According to r2SCAN, MnMo2Hf [Fm-3m, No. 225] has a total magnetic moment per atom of 0.00 μB per atom. According to vdW-DF3-opt2, NbTiSe2 [P63/mmc, No. 194] has a total magnetic moment per atom of 0.00 μB per atom. At the r2SCAN level, ordered Ge0.75Si0.25 [Pmma, No. 51] shows a total magnetic moment per atom of 0.00 μB per atom. At the r2SCAN+rVV10 level, LaSbTe3 [Pnma, No. 62] shows a total magnetic moment per atom of 0.00 μB per atom. According to r2SCAN, Ca2GaC2N5 [R3m, No. 160] has a total magnetic moment per atom of 0.00 μB per atom. At the r2SCAN+rVV10 level, TaCO4 [P42/mnm, No. 136] shows a total magnetic moment per atom of 0.00 μB per atom. At the r2SCAN+rVV10 level, MoAl2Te4 [C2/m, No. 12] shows a total magnetic moment per atom of 0.00 μB per atom. At the r2SCAN level, NbCoSr3N4 [P-1, No. 2] shows a total magnetic moment per atom of 0.01 μB per atom. At the r2SCAN level, RuZrO4 [I41/amd, No. 141] shows a total magnetic moment per atom of 0.00 μB per atom. At the r2SCAN+rVV10 level, Ge3O5 [P21/c] shows a total magnetic moment per atom of 0.00 μB per atom. According to r2SCAN, BiCu8 [Pmma, No. 51] has a total magnetic moment per atom of 0.00 μB per atom. At the r2SCAN level, Sc3In2N5 [Cmmm] shows a total magnetic moment per atom of 0.00 μB per atom.